{"compound": "CaCu2O2", "space_group": "C2/c, no. 15", "system": "keeping the Cu2PbO2 lattice", "method": "PBE", "remark": "doubtful", "hole effective mass (harmonic mean over directions) [m₀]": 1.290}